{"formula": "K2TiH6 (potassium titanium hydride)", "sg": "P-62m, no. 189", "case": "with the lattice vectors of K2HfH6", "xc": "DD-r2SCANH", "theoretical bandgap energy [eV]": 4.67}
{"formula": "W2O3 (tungsten oxide)", "sg": "R-3c, no. 167", "xc": "r²SCAN", "theoretical bandgap energy [eV]": 0.00}
{"formula": "ScY2Ga2N5 (scandium yttrium gallium nitride)", "sg": "R3m, no. 160", "xc": "HSE06", "theoretical bandgap energy [eV]": 2.47}
{"formula": "MgZnPb2As4 (magnesium zinc lead arsenide)", "sg": "I-4, no. 82", "xc": "HISS", "theoretical bandgap energy [eV]": 0.29}
{"formula": "intermetallic TaPt2", "sg": "Immm, no. 71", "case": "at p = 6 GPa", "xc": "r2SCAN-L", "theoretical bandgap energy [eV]": 0.00}
{"formula": "Pb2CdSnSe4 (lead cadmium tin selenide)", "sg": "R3m, no. 160", "case": "uniaxial [0001] strain of -1.6%", "xc": "r²SCAN", "theoretical bandgap energy [eV]": 0.50}
{"formula": "Cu5Si (copper silicide)", "sg": "R32, no. 155", "case": "with the lattice vectors of Cu5Ge", "xc": "HSE06", "theoretical bandgap energy [eV]": 0.00}
{"formula": "ordered Zr0.5Ti0.5Zn2", "sg": "F-43m, no. 216", "case": "+2.25% equibiaxial strain in (001)", "xc": "HSE06", "theoretical bandgap energy [eV]": 0.00}